Formula  Symmetry  Case  Functional  Energy of formation [eV]
chromium germanium carbide MAX phase  P63/mmc, no. 194  neutral Ge monovacancy (V_Ge), Ge-rich  DFT (PBEsol)  1.08
zinc aluminum selenide  I-4, no. 82  neutral Zn monovacancy (V_Zn), Zn-rich  r2SCAN+rVV10  3.74
Li2Ba2AgAsTe2  P63mc, no. 186  neutral Te monovacancy (V_Te), Te-rich  r2SCAN+rVV10  4.39
h-boron nitride  P63/mmc, no. 194  neutral B monovacancy (V_B), B-rich  r2SCAN+rVV10  10.14
CsBeVO4  F-43m, no. 216  neutral O monovacancy (v_O), O-rich  DFT (r2SCAN)  5.62
Mn2InN  R-3m, no. 166  neutral In monovacancy (V_In), In-rich  DFT (r2SCAN)  0.55
NbMo2Ga2B4  Immm, no. 71  neutral Ga monovacancy (V_Ga), Ga-rich  DFT (r2SCAN)  0.34
LiCoV4O8  R3m, no. 160  neutral O monovacancy (v_O), O-rich  DFT (r2SCAN)  5.19